tetragonal BaTiO<sub>3</sub> (P4mm, No. 99), Ag atom occupying a Ti lattice site (Ag<sub>Ti</sub>) by r2SCAN with HSE06 band edges (remark: the perfect host is probably unstable at 0 K; less sure for a partly filled d or f shell; a charge may not be stable; the host's gap is unsure) -> (+/0) thermodynamic transition level above the valence band edge 0.67 eV, (+/0) thermodynamic transition level below the conduction band edge 2.64 eV, (0/−) thermodynamic transition level above the valence band edge 0.86 eV, (0/−) thermodynamic transition level below the conduction band edge 2.45 eV
HfZrO4 (Pc), La on Zr's site next to Sr on Hf's site, an ordered alloy, in its lowest form at each charge by HSE06 hybrid DFT (remark: not checked against measurements) -> (0/−) thermodynamic transition level above the valence band edge 0.79 eV, d(E<sub>T</sub> − E<sub>V</sub>)/dp, 0/-1 level 2 meV/GPa, pressure coefficient of the energy separation from the (0/-1) level up to the CBM 9 meV/GPa